Formula	Space group	Theory	V/N [A^3/atom]
InAgTe2O8	C2/m	r²SCAN	16